DFT results

## Ga2MgN4Sn [I-42m], negative charge carriers (e⁻)
r²SCAN + spin-orbit coupling results
600 K Seebeck coefficient when doped to 1e+18 carriers per cubic centimeter: -354 μV/K
600 K Seebeck coefficient when doped to 1e+19 carriers per cubic centimeter: -171 μV/K
600 K Seebeck coefficient when doped to 1e+20 carriers per cubic centimeter: -54 μV/K

## In4SiS4 [Cc], electrons
r²SCAN + spin-orbit coupling results
remark: The undoped crystal's own electrons and holes change the coefficient by 10 μV/K or more up to 10¹⁸ per cm³ at 900 K, and the second set's often at heavier doping and lower temperature too. Those values hang on the gap, and on giving electrons and holes the same relaxation time. r2SCAN usually makes a gap too narrow. HSE06 gives these bands a gap of 1.18 eV
600 K Seebeck coefficient when doped to 1e+18 carriers per cubic centimeter: -654 μV/K
600 K Seebeck coefficient when doped to 1e+19 carriers per cubic centimeter: -456 μV/K
600 K Seebeck coefficient when doped to 1e+20 carriers per cubic centimeter: -262 μV/K
600 K Seebeck coefficient when doped to 1e+21 carriers per cubic centimeter: -81 μV/K

## F2Fe2OSe2Sr2 [I4/mmm]
r²SCAN and HSE06 results
clamped-ion dielectric permittivity ε(∞): 4.67
ionic dielectric constant ε_ion: 10.4
index of refraction: 2.16
optical birefringence: 0.252
normal-incidence reflectance below the band gap: 0.135
high-frequency polarizability α∞: 20.4 Å³ per formula unit

## LuO3V perovskite
r²SCAN+U results
Lu root mean square displacement (1D RMSD) at 0 K: 0.030 Å
V root mean square displacement (1D RMSD) at 0 K: 0.036 Å
O root mean square displacement (1D RMSD) at 0 K: 0.053 Å

## Cd2Mn3O8 [C2/m]
r²SCAN+U results
remark: without LO-TO splitting
highest Γ-point phonon frequency: 692 cm^-1

## CdPdF6 [R-3], at 300 K
r2SCAN meta-GGA results
cubic anharmonic force as a percentage of the harmonic force at classical thermal displacements: 18
percentage of the inverse lifetime of heat-carrying phonons due to four-phonon collisions: 18
wave-like tunneling share of κL in percent: 9

## MnP2S6 [C2]
r²SCAN+rVV10 and HSE06 results
remark: signs depend on the cell's orientation
piezoelectric strain constant d34: 2.0 pC/N
piezoelectric strain constant d36: 0.2 pC/N

## Mn6O11Sr [Cmc2_1]
r²SCAN+U results
Sr root mean square displacement (1D RMSD) at 0 K: 0.043 Å
Mn root mean square displacement (1D RMSD) at 0 K: 0.037 Å
O root mean square displacement (1D RMSD) at 0 K: 0.054 Å